Calculated properties

compound	symmetry	case	method	surface energy γ [J/m2]
(110) NaCaCoH6 surface	F-43m	thickness t = 7.3 Å	DFT (PBEsol)	0.62
Pb2SeTe	P2/m	(110) surface, 7.7 Å film	DFT (r2SCAN)	0.35
(10-10) BaTiBi3 surface	P63/mmc	thickness t = 13.0 Å	DFT (r2SCAN)	0.28
(010) NbSi2C3 surface	Imm2	thickness t = 9.7 Å	DFT (PBEsol)	1.91